Calculated properties

When a Re dopant on a Si site in 3C-CSi (charge +1, 2 unpaired electrons, no free-carrier scattering, 1e20 defects/cm³) is calculated with r2SCAN + T-matrix and Boltzmann transport (remark: this method missed its lab check on dopants that give free carriers; the defect's scattering is probably a little low; leaves out scattering by the defect's spin or reorientation), the average rate of phonon scattering by defects at 2 THz is 4.0 ns⁻¹, the average rate of phonon scattering by defects at 3 THz is 83 ns⁻¹, the average rate of phonon scattering by defects at 4 THz is 820 ns⁻¹, the average rate of phonon scattering by defects at 6 THz is 85 ns⁻¹, the average rate of phonon scattering by defects at 8 THz is 72 ns⁻¹ and the average rate of phonon scattering by defects at 12 THz is 78 ns⁻¹.